First-principles data

CaSrPBr (R3m) | PET-OMat-S (machine-learned potential) | shear modulus (Hill average): 17.96 GPa | Young's modulus (Hill average): 45.08 GPa | elastic constant C11: 64.65 GPa | elastic constant C12: 19.38 GPa | elastic constant C13: 16.25 GPa | elastic constant C33: 46.82 GPa
PtCo3B2 (Fmm2), on the lattice of NiCo3B2 | DFT (PBEsol) | net magnetic moment: 0.30 μB per atom
UGeSe (I4/mmm), +0.5% uniaxial strain along [001] | DFT (PBEsol) | net magnetic moment: 0.61 μB per atom
TaW$_4$MoN$_6$ (P$\bar{6}$m2) | PBEsol+DMFT | largest lasting moment of a d shell in the paramagnet: 0.140 μB | largest instantaneous moment of a d shell: 1.730 μB | mass enhancement of the quasiparticles: 1.034
SrCa$_2$Al$_4$O$_9$ (R32) | MACE-MPA-0+D3(BJ) (machine-learned potential) (remark: without LO-TO splitting) | highest zone-center phonon frequency: 825 cm⁻¹
TiPtS$_3$Se (Pm) | rev-vdW-DF2 | bulk modulus: 42 GPa
Ba$_2$CdSeO$_6$ (Fm$\bar{3}$m) | r2SCAN meta-GGA | Poisson's ratio (Hill average): 0.279 | longitudinal speed of sound in a polycrystal: 5.690 km/s | transverse speed of sound in a polycrystal: 3.152 km/s | elastic Debye temperature: 436.8 K
Mo$_3$Si$_5$C$_8$ (P3m1) | mBEEF | volume: 11.2 Å³ per atom